Calculated properties

unsupported 6-cation-layer (001) slab cleaved from ferroelectric o-Hf0.5Zr0.5O2 (Pca21), polar axis c, Hf and Zr in alternate planes, 1×2 cell, with 2 × (OH⁻ added on the positive face and H⁺ added on the negative face), doped with 2 N for O and 1 O vacancy per 53 Å² cell, dopants in the middle layers by one-shot HSE06 on r2SCAN+rVV10 orbitals and geometries (remark: not checked against measurements; includes the doped film's leaving its phase; sensitive to the arrangement of H; the k-mesh can miss a band edge) => ionisation potential at the positive polar surface 6.34 eV, IE of the P⁻ face 7.21 eV, P+ surface electron affinity 2.21 eV, χ (P⁻ surface) 3.08 eV, calculated Eg (counting any surface states) 4.13 eV
a free-standing (110) film of 6 cation layers cut from tetragonal (P42/nmc) HfO2, indexed on a 3.6 × 3.6 × 5.2 Å cell, with 1 × (O replaced by 2 F) on each face per 26 Å² cell by one-shot HSE06 on r2SCAN+rVV10 orbitals and geometries (remark: not checked against measurements; it may have no barrier to the lower form; only metastable; the k-mesh can miss a band edge) => ionisation potential referenced to the higher of the two faces' vacuum levels 9.07 eV, ionization energy of the surface with the lower vacuum level 8.94 eV, electron affinity Eea of the termination with the higher vacuum energy 3.16 eV, electron affinity of the surface with the lower vacuum level 3.03 eV, calculated Eg (counting any surface states) 5.91 eV
t-ZrO2 (100) slab in vacuum (P42/nmc, 8 cation layers), indexed on a 3.6 × 3.6 × 5.2 Å cell, with 3 HCl taken up on each face per 37 Å² cell by r2SCAN+rVV10 (remark: the same calculation in HSE06 missed its lab check; some molecules are loosely bound and turn easily; sensitive to the arrangement of H; the k-mesh can miss a band edge) => bulk-referenced ionization potential (average of the two surfaces) 8.56 eV